{"formula": "hexagonal GaNbTiC", "sg": "P-6m2, no. 187", "xc": "SG4", "density of states within about 0.4 eV of the Fermi energy [states/eV per atom]": 0.335}
{"formula": "orthorhombic IrMg6", "sg": "Cmcm, no. 63", "case": "neutral interstitial C atom (C_i), 42-atom cell", "xc": "r2SCAN", "density of states within about 0.4 eV of the Fermi energy [states/eV per atom]": 0.400}
{"formula": "orthorhombic Ge5Si2C", "sg": "Cmm2, no. 35", "case": "neutral Ge self-interstitial (Ge_i), 32-atom cell", "xc": "r2SCAN", "density of states within about 0.4 eV of the Fermi energy [states/eV per atom]": 0.212}
{"formula": "tetragonal BiIn", "sg": "I4/m, no. 87", "case": "neutral In-on-Bi antisite defect (In_Bi), 24-atom cell", "xc": "PBEsol", "density of states within about 0.4 eV of the Fermi energy [states/eV per atom]": 0.523}
{"formula": "rhombohedral Mo4V3", "sg": "R-3, no. 148", "case": "Fe atom occupying a Mo lattice site (Fe_Mo) (next to 2 Mo and 6 V), 1 in 16", "xc": "LDA", "density of states within about 0.4 eV of the Fermi energy [states/eV per atom]": 0.699}
{"formula": "rhombohedral FeCuSb", "sg": "R3m, no. 160", "case": "Mn atom occupying a Cu lattice site (Mn_Cu) (8-fold site), 1 in 8", "xc": "BEEF-vdW", "density of states within about 0.4 eV of the Fermi energy [states/eV per atom]": 0.604, "electron spin polarization in an energy window around EF [%]": -17.75, "total spin moment per cell [μ_B]": 20.39, "maximum site-projected spin moment [μ_B]": 3.062}
{"formula": "orthorhombic PtYbGe", "sg": "Pnma, no. 62", "xc": "r²SCAN+D3(BJ)-ATM", "density of states within about 0.4 eV of the Fermi energy [states/eV per atom]": 3.648}
{"formula": "rhombohedral Ru7Mo3Ti3", "sg": "R3m, no. 160", "case": "Hf atom occupying a Mo lattice site (Hf_Mo) (next to 4 Mo and 12 Ru), 1 in 12", "xc": "HSE06", "density of states within about 0.4 eV of the Fermi energy [states/eV per atom]": 0.802}
{"formula": "orthorhombic NiSbO2", "sg": "C222_1, no. 20", "case": "neutral vacant Sb site (Va_Sb), 32-atom cell", "xc": "r²SCAN+rVV10", "remark": "doubtful: the average over energy may be far from the value at the Fermi level itself, and can even change the other way", "density of states within about 0.4 eV of the Fermi energy [states/eV per atom]": 0.120, "electron spin polarization in an energy window around EF [%]": -92.64}
{"formula": "rhombohedral NbZrPb2O6", "sg": "R3m, no. 160", "xc": "PBEsol", "density of states within about 0.4 eV of the Fermi energy [states/eV per atom]": 0.366}
{"formula": "TaMoIr2", "sg": "P4/mmm", "case": "Mn substituting for Ir, 1 in 16", "xc": "HSE06", "density of states within about 0.4 eV of the Fermi energy [states/eV per atom]": 0.529, "electron spin polarization in an energy window around EF [%]": -5.04, "total spin moment per cell [μ_B]": 3.811, "maximum site-projected spin moment [μ_B]": 4.078}
{"formula": "orthorhombic Au3Pd13", "sg": "Amm2, no. 38", "case": "Ni atom occupying a Pd lattice site (Ni_Pd) (site 1 of 7), 1 in 26", "xc": "BEEF-vdW", "density of states within about 0.4 eV of the Fermi energy [states/eV per atom]": 1.429, "maximum site-projected spin moment [μ_B]": 0.969}
{"formula": "tetragonal CuAg3", "sg": "P4/nmm, no. 129", "case": "neutral Cu self-interstitial (Cu_i), 32-atom cell", "xc": "SOGGA", "density of states within about 0.4 eV of the Fermi energy [states/eV per atom]": 0.283}
{"formula": "cubic Ni4RhNb", "sg": "F-43m, no. 216", "xc": "vdW-DF", "density of states within about 0.4 eV of the Fermi energy [states/eV per atom]": 1.188}
{"formula": "monoclinic Zn8LaMg4", "sg": "C2/m, no. 12", "xc": "PBEsol", "density of states within about 0.4 eV of the Fermi energy [states/eV per atom]": 0.298}
{"formula": "cubic InZnCaBa", "sg": "F-43m, no. 216", "case": "Hf atom occupying a Ca lattice site (Hf_Ca), 1 in 8", "xc": "HSE06", "remark": "doubtful", "density of states within about 0.4 eV of the Fermi energy [states/eV per atom]": 0.543}
{"formula": "Ti5Ru8Al3", "sg": "P2/m", "case": "Cd substituting for Al (site 2 of 2), 1 in 6", "xc": "PBEsol", "density of states within about 0.4 eV of the Fermi energy [states/eV per atom]": 0.497}
{"formula": "Ta4FeP", "sg": "P4/mcc", "xc": "HSE06", "density of states within about 0.4 eV of the Fermi energy [states/eV per atom]": 0.526}
{"formula": "hexagonal CuLuSi", "sg": "P6_3/mmc, no. 194", "xc": "r²SCAN+SOC", "density of states within about 0.4 eV of the Fermi energy [states/eV per atom]": 0.337}
{"formula": "Sc5SiTe5", "sg": "P-1", "case": "P substituting for Te (site 3 of 3), 1 in 15", "xc": "HSE06", "density of states within about 0.4 eV of the Fermi energy [states/eV per atom]": 0.204}
{"formula": "TbAl2", "sg": "Fd-3m", "xc": "PBEsol+U", "density of states within about 0.4 eV of the Fermi energy [states/eV per atom]": 1.662, "electron spin polarization in an energy window around EF [%]": -72.17, "maximum site-projected spin moment [μ_B]": 6.140}
{"formula": "tetragonal AgPt3La2Ge4", "sg": "P-4m2, no. 115", "case": "neutral Ge-on-Pt antisite defect (Ge_Pt) (5-fold site), 30-atom cell", "xc": "OFR2", "density of states within about 0.4 eV of the Fermi energy [states/eV per atom]": 0.422}
{"formula": "TiNb2Al2", "sg": "P4/mbm", "xc": "r²SCAN+SOC", "density of states within about 0.4 eV of the Fermi energy [states/eV per atom]": 0.725}
{"formula": "orthorhombic Ta3B4", "sg": "Immm, no. 71", "case": "Sr atom occupying a Ta lattice site (Sr_Ta) (7-fold site), 1 in 15", "xc": "HSE06", "density of states within about 0.4 eV of the Fermi energy [states/eV per atom]": 0.195}